Calculated properties

Bi_Si in hexagonal SiO2 (space group P6_322) (1 out of 12) was studied in GGA-PBE, where its unit cell dimension a equals 5.150 Å, its lattice constant c equals 8.834 Å, its ⟨dNN⟩ (dopant site, 4-fold coordination) equals 2.115 Å and its ΔV_atom/V_atom equals 3.958 %.
the orthorhombic In3PAsSb(010) surface (space group Imm2) (10.9 Å slab) was studied in HSE, where its E_vac − E_VBM equals 5.04 eV.
Within r²SCAN, the (010) surface of WMo (space group Cmmm) (4.5 Å film) is found to have a density of states N(E) averaged over approximately EF ± 0.2 eV of 0.855 states/eV per atom.
Within PBEsol+D3(BJ), the rhombohedral ZnSiCS(11-20) surface (space group R3m) (9.9 Å slab) (remark: doubtful: it includes the strain energy of another functional's geometry) is found to have an E_surf of 1.40 J/m^2.
Within DFT-LDA, Br_Cl in alpha-BeCl2 (space group Ibam) (1 out of 20) is found to have a computed largest energy gap near the Fermi level of 5.890 eV and a computed occupied-unoccupied gap of 5.890 eV.
monoclinic ordered TiSi0.5Ge0.5 (space group C2/m) was studied in GGA-PBEsol, where its unit cell dimension a equals 8.386 Å, its b equals 3.627 Å, its lattice constant c equals 4.382 Å, its ρ equals 5.473 g/cm3, its mean nearest-neighbour distance equals 2.603 Å and its lattice parameter β (conventional cell) equals 116.6 degrees.
Al3Cu (space group Pm-3m) was studied in GGA-PBE, where its computed band-gap energy equals 0.00 eV.
Within GGA-PBEsol, the (001) surface of PdNiGeSi (space group P21/m) (6.0 Å film) is found to have an E_surf of 1.49 J/m^2.